Calculated properties

When the reaction Ge (adatom) + Si (top layer) → Ge (top layer) + Si (adatom) (incorporation of an adatom) on bare Si(001)-(2×1) surface, biaxial strain −1.5% (2.29 nm² cell) is calculated with rev-vdW-DF2//r2SCAN+rVV10 (remark: not checked against measurements), the energy change on incorporation (negative if favorable) is 0.05 eV.